Task: estimate the HSE06 result for potassium hafnium hydride (K₂HfH₆) (P-62m).
Answer: calculated Eg^dir 5.24 eV, calculated energy gap including spin-orbit interaction 4.81 eV and calculated lowest direct bandgap including spin-orbit interaction 5.14 eV

Q: What does r2SCAN give for the Ti-Nb-Pd compound TiNbPd (P4/nmm)?
A: The small-sphere absorption in water over the 400–700 nm range is 12 μm²/μm³ and the small-sphere absorption in water over the 700–1350 nm range is 3.8 μm²/μm³.

Q: What does r2SCAN+rVV10 give for potassium silver uranium sulfide (K₃AgU₃S₈) (R-3m)?
A: The E above hull is 51 meV per atom, the cohesion energy is 4.80 eV atom⁻¹, the mass per unit volume is 4.91 g/cc and the formation energy E_f calculated with spin–orbit coupling (SOC) is -1.563 eV atom⁻¹.

Q: What does r2SCAN+U+rVV10 give for yttrium chromium iodide (YCrI₆) (C2)?
A: The hole effective mass mh* at 5° to the [101] axis is 0.76 m_0, the b-axis hole mass mh,b is 2.6 m_0 and the hole effective mass mh* at 4° to the [10−1] axis is 3.3 m_0.

Q: What does r2SCAN give for the Ti-Ru-Sn compound Ti₅Ru₆Sn (Immm)?
A: The absorptive part of the interband relative permittivity at 3 eV is 28 and the absorptive part of the interband relative permittivity at 5 eV is 13.

Q: What does r2SCAN+U give for nickel oxide (Ni₁₅O₂₈) (P-1)?
A: The conduction-band density-of-states effective mass is 2.1 m_0, the CB effective density of states at 300 K is 7.6e+19 cm^-3, the spacing of the two lowest conduction bands in the spin channel of the CBM is 0.01 eV, the separation between the spin-up and spin-down conduction band minima is 0.04 eV, the effective mass (holes) is 7.2 m_0 and the mdh* is 3.9 m_0.

Q: What does r2SCAN give for PoZr (P6₃/mmc)?
A: The ⟨V_Bader⟩(Zr) is 18.4 Å3 and the ⟨V_Bader⟩(Po) is 34.0 Å3.

Task: estimate the r2SCAN result for the Y-Sc-Zn-Ga compound YScZnGa (F-43m).
Answer: absorptive part of the interband relative permittivity at 3 eV 18 and absorptive part of the interband relative permittivity at 5 eV 8.8

Q: What does r2SCAN give for tantalum aluminum boride (Ta₃AlB₈) (P6/mmm)?
A: The absorptive part ε2 of the interband dielectric function averaged from 800 to 2500 nm is 39.

Task: estimate the r2SCAN result for palladium tin arsenide (Pd₇SnAs₂) (I4/mmm).
Answer: average Bader charge of Pd -0.15 e, average Bader charge of Sn 0.82 e and average Bader charge of As 0.12 e

Q: What does r2SCAN shifted to the HSE06 gap give for Na3LaBi2S6 (C2/m)?
A: The zero-frequency electronic refractive index is 2.62, the high-frequency dielectric constant is 6.87, the refractive index at a wavelength of 589 nm is 2.85, the static electronic birefringence is 0.183, the birefringence (λ = 589 nm) is 0.246 and the Abbe number (νd) is 9.0.

Task: estimate the r2SCAN result for yttrium rhodium boride (YRhB₄) (I4/mmm).
Answer: partial DOS of Y 4d states at EF per eV and Y atom 0.24, partial DOS of Rh 4d states at EF per eV and Rh atom 0.29 and partial DOS of B 2p states at EF per eV and B atom 0.10

Q: What does r2SCAN give for NSb₂Zr₆ (C2/m)?
A: The bulk resistivity times mean free path along the axis where the product is largest is 48.2 ×10⁻¹⁶ Ω m².

Q: What does r2SCAN give for Cl₆Gd₃N (P-1)?
A: The ⟨V_Bader⟩(Gd) is 16.2 Å3, the ⟨V_Bader⟩(N) is 15.1 Å3 and the ⟨V_Bader⟩(Cl) is 29.5 Å3.

Task: estimate the r2SCAN+rVV10 result for 121Sb Mössbauer spectroscopy of Sb₃Se₂TeY₆ (C2/m).
Answer: average isomer shift relative to InSb 1.68 mm/s

Q: What does r2SCAN give for the Ti-Zn compound TiZn₁₂ (I4/mmm)?
A: The logarithmic volume derivative of the magnetic moment is 2.57 and the bulk modulus B is 101 GPa.